DFT results

[hybrid DFT (HSE06)] ordered Hf0.5Zr0.5O2 in Pc, No. 7, Y substituting for Hf (YHf), polar orthorhombic phase, Hf and Zr in alternate (001) planes, charge +1, spin 1, about C1 symmetry (remark: a lower, rearranged state exists; the defect's images may have set the spin's place): total spin population on the Hf atoms = -0.04 electrons, total spin population on the O atoms = 2.08 electrons, total spin population on the Y atoms = 0.00 electrons, total spin population on the Zr atoms = -0.04 electrons
[DD-PBE0 on HSE06 geometries] ferroelectric orthorhombic hafnium oxide, Ti–Si defect pair (TiHf–SiHf), charge -3, spin 3/2, about C1 symmetry (remark: a state with opposed spins is lower; the ground state is unsure; the electron may be partly the host's own): total spin population on the Hf atoms = 0.13 electrons, total spin population on the O atoms = 0.61 electrons, total spin population on the Si atoms = 0.60 electrons, total spin population on the Ti atoms = 1.66 electrons
[PBEsol on HSE06 geometries] hafnon (hafnium silicate), Ti–P defect pair (TiHf–PSi), charge 0, spin 1/2, about C2v symmetry: total spin population on the Hf atoms = 0.02 electrons, total spin population on the O atoms = 0.08 electrons, total spin population on the P atoms = 0.00 electrons, total spin population on the Si atoms = 0.00 electrons, total spin population on the Ti atoms = 0.90 electrons
[r2SCAN on HSE06 geometries] A-type lanthanum oxide, vacancy–Hf defect pair (VLa–HfLa), charge -3, spin 1/2, about C1 symmetry (remark: not fully relaxed; probably depends on the cell's size): total spin population on the Hf atoms = 0.01 electrons, total spin population on the La atoms = 0.53 electrons, total spin population on the O atoms = 0.45 electrons